Simulation summary

- TiTaSnSe6 (P3m1): rVV10 elastic modulus C33 44.94 GPa, elastic modulus C44 10.40 GPa, Poisson's ratio ν_H in the Hill approximation 0.266
- SrIrSi (P4/nmm): HSE06 hybrid DFT elastic modulus C33 25.24 GPa, elastic modulus C44 23.67 GPa, Poisson's ratio ν_H in the Hill approximation 0.164, longitudinal acoustic velocity (polycrystalline average) 3.647 km/s, speed of sound (shear waves, polycrystal) 2.312 km/s, Debye temperature from elastic constants 260.9 K
- LaSc4 (I4/mmm): DFT (PBEsol) elastic modulus C33 56.91 GPa, elastic modulus C44 31.96 GPa, maximum zone-centre phonon frequency ω_max of the modelled cell 204.5 cm-1, Poisson's ratio ν_H in the Hill approximation 0.309, longitudinal acoustic velocity (polycrystalline average) 4.288 km/s, speed of sound (shear waves, polycrystal) 2.255 km/s
- AgCo2Al3 (P4/mmm): HISS elastic modulus C33 177.1 GPa, elastic modulus C44 82.73 GPa, Poisson's ratio ν_H in the Hill approximation 0.241, longitudinal acoustic velocity (polycrystalline average) 6.387 km/s, speed of sound (shear waves, polycrystal) 3.732 km/s, Debye temperature from elastic constants 526.8 K
- Ta2CoAl3 (R-3m): HSE06 hybrid DFT elastic modulus C33 372.3 GPa, elastic modulus C44 125.3 GPa, Poisson's ratio ν_H in the Hill approximation 0.255, longitudinal acoustic velocity (polycrystalline average) 5.920 km/s, speed of sound (shear waves, polycrystal) 3.396 km/s, Debye temperature from elastic constants 460.9 K
- Ta2AgAl5 (P4/mmm): DFT (PBEsol) elastic modulus C33 221.0 GPa, elastic modulus C44 81.59 GPa, Poisson's ratio ν_H in the Hill approximation 0.269, longitudinal acoustic velocity (polycrystalline average) 5.514 km/s, speed of sound (shear waves, polycrystal) 3.100 km/s, Debye temperature from elastic constants 406.5 K
- LiLuSi2O6 (R-3): DFT (PBEsol) elastic modulus C33 362.4 GPa, elastic modulus C44 62.67 GPa, maximum zone-centre phonon frequency ω_max of the modelled cell 791.8 cm-1, Poisson's ratio ν_H in the Hill approximation 0.239, longitudinal acoustic velocity (polycrystalline average) 7.171 km/s, speed of sound (shear waves, polycrystal) 4.201 km/s
- ordered AlAs0.8Sb0.2 (I-4m2): DFT (PBEsol) elastic modulus C33 99.79 GPa, elastic modulus C44 46.79 GPa, Poisson's ratio ν_H in the Hill approximation 0.272, Vickers hardness H_V from an empirical formula 5.518 GPa, longitudinal acoustic velocity (polycrystalline average) 5.515 km/s, speed of sound (shear waves, polycrystal) 3.089 km/s
- Y3Zn2In (P4/mmm): DFT (PBEsol) elastic modulus C33 90.32 GPa, elastic modulus C44 54.75 GPa, Poisson's ratio ν_H in the Hill approximation 0.273, longitudinal acoustic velocity (polycrystalline average) 4.289 km/s, speed of sound (shear waves, polycrystal) 2.397 km/s, Debye temperature from elastic constants 279.1 K
- Y3Ru2In (P4/mmm): HSE06 hybrid DFT elastic modulus C33 127.8 GPa, elastic modulus C44 47.48 GPa, Poisson's ratio ν_H in the Hill approximation 0.272, longitudinal acoustic velocity (polycrystalline average) 4.606 km/s, speed of sound (shear waves, polycrystal) 2.577 km/s, Debye temperature from elastic constants 305.6 K
- Cs2Ca2SbBi (P4mm): HSE06 hybrid DFT elastic modulus C33 25.16 GPa, elastic modulus C44 5.90 GPa, Poisson's ratio ν_H in the Hill approximation 0.268, longitudinal acoustic velocity (polycrystalline average) 2.645 km/s, speed of sound (shear waves, polycrystal) 1.489 km/s, Debye temperature from elastic constants 138.9 K
- Cu2Si (R-3m): HSE06 hybrid DFT elastic modulus C33 217.2 GPa, elastic modulus C44 44.46 GPa, Poisson's ratio ν_H in the Hill approximation 0.366, longitudinal acoustic velocity (polycrystalline average) 5.088 km/s, speed of sound (shear waves, polycrystal) 2.340 km/s, Debye temperature from elastic constants 331.6 K